Calculated properties

## a-InGaZnO4, Zn atom (with a share of the trapped electrons; neighbours O at 2.08, 2.08, 2.08 and 2.30 Å; nearest metal Zn at 2.53 Å; 1.79 Å from the defect) at an O vacancy holding one H (charge -1; as H on metal; the missing O was bonded to 3 In and 1 Zn; nearest metals Zn at 1.5 Å, Zn at 1.7 Å, Zn at 1.8 Å, Zn at 2.4 Å and Zn at 3.2 Å)
HSE06 ΔSCF on r2SCAN geometries results
remark: not checked against measurements; a learned potential made the glass; metals trap two of the electrons, and in HSE06 such forms are almost never as stable as charge +1; includes a lasting rearrangement of the glass; without the cell's charged background, about 0.2 eV higher per unit of positive charge
Zn 2p chemical shift in binding energy, referenced to the average of all Zn sites in the defect-free film: -0.07 eV

## amorphous ternary oxide containing indium and zinc in a mole ratio of 1 to 3, Zn atom (neighbours O at 1.89, 1.90 and 2.33 Å; H at 1.66 Å; nearest metal Zn at 2.60 Å; 1.66 Å from the defect) at an O vacancy holding one H (charge -1; as H on metal; the missing O was bonded to 1 In and 3 Zn; nearest metals Zn at 1.9 Å, Zn at 2.0 Å, Zn at 2.1 Å, In at 2.1 Å and Zn at 3.0 Å)
LAK ΔSCF on r2SCAN geometries results
remark: not checked against measurements; a learned potential made the glass; it may ionize in a larger cell; metals trap two of the electrons, and in HSE06 such forms are almost never as stable as charge +1; without the cell's charged background, about 0.2 eV higher per unit of positive charge
Zn 2p chemical shift in binding energy, referenced to the average of all Zn sites in the defect-free film: 0.58 eV

## wurtzite OZn, nearest-neighbor Sn(Zn)–V(O) pair, charge +2, atom: Zn with 3 O at 1.90 to 1.92 Å, 2.2 Å from the defect
r2SCAN ΔSCF results
remark: such values missed their lab check, which had only other elements
Zn 2p core-level shift relative to the perfect crystal: 1.44 eV
initial-state term of ΔE_B(Zn 2p) (defective minus perfect crystal): 1.81 eV
core-hole screening component of the zinc 2p XPS chemical shift vs. the defect-free crystal: -0.37 eV

## amorphous In-Ga-Zn oxide (In:Ga:Zn = 2:1:1), Zn atom (neighbours O at 1.86, 1.87 and 1.89 Å; nearest metal Zn at 3.18 Å; 2.5 Å from the defect) at interstitial H (charge +1; as a hydroxyl; nearest metals Zn at 2.5 Å, In at 2.6 Å, In at 2.7 Å, In at 2.9 Å and In at 3.2 Å)
HSE06 ΔSCF on r2SCAN geometries results
remark: not checked against measurements; a learned potential made the glass; without the cell's charged background, about 0.2 eV higher per unit of positive charge
Zn 2p chemical shift in binding energy, referenced to the average of all Zn sites in the defect-free film: 0.11 eV

## amorphous In-Ga-Zn oxide (In:Ga:Zn = 2:1:2), Zn atom (neighbours O at 2.02, 2.03 and 2.06 Å; H at 1.63 Å; nearest metal Zn at 2.97 Å; 1.63 Å from the defect) at interstitial H (charge -1; as H on metal; nearest metals Zn at 1.6 Å, Ga at 1.8 Å, In at 3.0 Å, Zn at 3.5 Å and In at 3.5 Å)
LAK ΔSCF on r2SCAN geometries results
remark: not checked against measurements; a learned potential made the glass; usually not the lowest form at this charge; includes a lasting rearrangement of the glass; without the cell's charged background, about 0.2 eV higher per unit of positive charge
Zn 2p chemical shift in binding energy, referenced to the average of all Zn sites in the defect-free film: 0.34 eV

## a-In–Ga–Zn–O with cation ratio In:Ga:Zn = 3:1:2, Zn atom (neighbours O at 1.85, 1.94, 1.99 and 2.28 Å; nearest metal Zn at 2.78 Å; 2.86 Å from the defect) at an O vacancy (charge +2; the missing O was bonded to 1 In, 1 Ga and 2 Zn; nearest metals Zn at 2.6 Å, Zn at 2.9 Å, Ga at 3.1 Å, In at 3.1 Å and In at 3.4 Å)
HSE06 ΔSCF on r2SCAN geometries results
remark: not checked against measurements; a learned potential made the glass; includes a lasting rearrangement of the glass; without the cell's charged background, about 0.2 eV higher per unit of positive charge
Zn 2p chemical shift in binding energy, referenced to the average of all Zn sites in the defect-free film: 0.49 eV

## a-In–Ga–Zn–O with cation ratio In:Ga:Zn = 1:3:6, Zn atom (with a share of the trapped electrons; neighbours O at 2.00, 2.07 and 2.21 Å; nearest metal Zn at 2.58 Å; 1.59 Å from the defect) at an O vacancy (charge 0; the missing O was bonded to 1 Ga and 3 Zn; nearest metals Zn at 1.4 Å, Zn at 1.6 Å, Zn at 2.0 Å, Ga at 2.5 Å and Zn at 2.9 Å)
HSE06 ΔSCF on r2SCAN geometries results
remark: not checked against measurements; a learned potential made the glass
Zn 2p chemical shift in binding energy, referenced to the average of all Zn sites in the defect-free film: 0.03 eV

## amorphous ternary oxide containing gallium and zinc in a mole ratio of 2 to 1, Zn atom (neighbours O at 1.87, 1.91, 2.08 and 2.10 Å; nearest metal Ga at 2.68 Å; 2.24 Å from the defect) at interstitial H (charge +1; as a hydroxyl; nearest metals Zn at 2.2 Å, Zn at 2.4 Å, Zn at 2.5 Å, Ga at 2.7 Å and Zn at 2.9 Å)
HSE06 ΔSCF on r2SCAN geometries results
remark: not checked against measurements; a learned potential made the glass; without the cell's charged background, about 0.2 eV higher per unit of positive charge
Zn 2p chemical shift in binding energy, referenced to the average of all Zn sites in the defect-free film: 0.56 eV